r2SCAN gives Zn8Pd4Sr [I4/mmm] a magnitude of CQ(Pd) of 126 MHz and a max. NQR freq. (Pd) of 37.2 MHz.
r2SCAN predicts that Pt2Mg3 [P-3m1] has an imaginary part of the dielectric constant due to interband transitions at 0.5 eV of 49, an imaginary part of the dielectric constant due to interband transitions at 0.75 eV of 34, an imaginary part of the dielectric constant due to interband transitions at 1 eV of 19, an imaginary part of the dielectric constant due to interband transitions at 1.25 eV of 23, an imaginary part of the dielectric constant due to interband transitions at 1.5 eV of 22 and an imaginary part of the dielectric constant due to interband transitions at 2 eV of 14.
r2SCAN gives InPtCa [Pnma] a N(EF) of 0.42 per eV per atom.
r2SCAN+U predicts that Mn3Fe2Cr(PO4)6 [P1] has a NN P–O separation of 1.48 angstrom, a NN Mn–O separation of 1.84 angstrom, a NN Cr–O separation of 1.91 angstrom and a NN Fe–O separation of 1.94 angstrom.
HSE06 gives LaBi3Cr4O12 [Pm] a largest sphere-integrated Cr moment magnitude of 2.43 μB.
r2SCAN gives Ba2CuAl7 [P-4m2] a product of resistivity and electron mean free path along the least favourable axis of 37.9 ×10⁻¹⁶ Ω m².
HSE06 gives AgMgVO4 [Pnma] a theoretical band gap Eg of 3.82 eV.
r2SCAN+rVV10 gives In5CuSe4S4 [P-42m] an elastic modulus c11 of 54.2 GPa, an elastic modulus c12 of 35.5 GPa, an elastic modulus c13 of 30.2 GPa, an elastic modulus c33 of 51.5 GPa, an elastic modulus c44 of 25.4 GPa and an elastic modulus c66 of 32.7 GPa.
r2SCAN+U predicts that W2MnLa2Ra2O12 [R-3m] has a net spin moment of 0.00 μ_B/atom.
r2SCAN+U gives Sr2AgCuF8 [P-1] a mean atoms-in-molecules (AIM) charge on Ag of 1.25 e, a mean atoms-in-molecules (AIM) charge on Sr of 1.74 e, a mean atoms-in-molecules (AIM) charge on Cu of 1.40 e and a mean atoms-in-molecules (AIM) charge on F of -0.76 e.
r2SCAN shifted to the HSE06 gap predicts that AgNaSe [Pnma] has a theoretical offset of the absorption onset above the band gap of 0.09 eV, a threshold energy for direct absorption of 10 per micrometer of 2.38 eV, a direct absorption coefficient at 589 nm of 8.2 per μm and an ideal PCE at 0.5 μm absorber thickness (direct transitions only) of 24.5 %.
r2SCAN gives Sn4Mg [P21/c] a N(EF) of 0.36 per eV per atom.
r2SCAN+rVV10 shifted to the HSE06 gap predicts that C14H10MnN6O4 [Cc] has a refractive index for 589 nm light polarised at an angle of 20° to the a-axis of 1.65, a refractive index nb at 589 nm of 1.67 and a refractive index at 589 nm at 39° to the c axis of 1.79.
r2SCAN gives V2NaK3O7 [C2/m] an elastic modulus c44 of 21.8 GPa, an elastic modulus c55 of 21.1 GPa, an elastic modulus c66 of 21.6 GPa, an elastic modulus c15 of -17.2 GPa, an elastic modulus c25 of -4.4 GPa and an elastic modulus c35 of -3.2 GPa.
r2SCAN predicts that NpU3Na4N8 [R-3m] has a bulk elastic modulus of 98 GPa.
r2SCAN+rVV10 predicts that Pd2IrSr8 [C2/m] has a mean atoms-in-molecules (AIM) charge on Sr of 0.82 e, a mean atoms-in-molecules (AIM) charge on Ir of -2.61 e and a mean atoms-in-molecules (AIM) charge on Pd of -1.97 e.